First-principles data

amorphous Al2O3 with 7.2 OH per nm², reaction C2H6ClOSi* + H* → C2H7ClOSi at a full inhibitor layer of dichlorodimethylsilane (bound by SiMe2Cl2 + H* → SiC2H6Cl* + HCl; 3.6 per nm²), 1.11 nm² cell / transition-state theory on r2SCAN+rVV10 (remark: this method missed its lab check on layers' densities and losses; one patch of a glass that a learned potential made; the slab has a lower form) / Arrhenius activation energy Ea,f of the forward step, T = 250 °C: 0.59 eV / decadic logarithm of the prefactor k0 (in s⁻¹) for the forward step at 250 °C: 12.8 / 250 °C rate constant in the forward direction, as log10(k/s⁻¹): 7.1 / log10 of the rate constant of the reverse reaction in s⁻¹ at 250 °C: 12.6 / Ea for desorption of the gaseous product (Arrhenius, 250 °C): 0.68 eV / log10 of the pre-exponential of the product desorption step in s⁻¹ at 250 °C: 18.7
a-InGaZnO4 (cooling rate 3 K/ps), O atom (bonded to 2 In, 1 Ga and 1 Zn; 2.99 Å from the defect) at an O vacancy (charge +2; the missing O was bonded to 2 In and 2 Ga; nearest metals Ga at 2.0 Å, Ga at 2.3 Å, In at 2.5 Å, In at 2.5 Å and Ga at 3.0 Å) / r²SCAN (remark: not checked against measurements; a learned potential made the glass; without the cell's charged background, about 0.2 eV higher per unit of positive charge; with the core hole its sign may differ) / initial-state oxygen 1s core-electron binding energy minus its mean value in the film without defects: 0.08 eV / change in the atom's initial-state O 1s binding energy on introducing the defect: 0.07 eV